First-principles data

| Compound | Case | Theory | Remark | Si-N bond length (min) [Å] | Largest bonded Si–N distance [Å] |
|---|---|---|---|---|---|
| clean β-Si₃N₄(0001) surface | surface Si atom (bonded to 4 N; 0.3 Å below the adsorbate-free surface's top heavy atom) beside reacted MoF6 (split into F3Mo (on N) and 3 × F (on Si)), at a coverage of 0.67/nm² | r2SCAN+rVV10 | the surface is metastable, as it has a lower form; other products may be lower | 1.68 | 1.81 |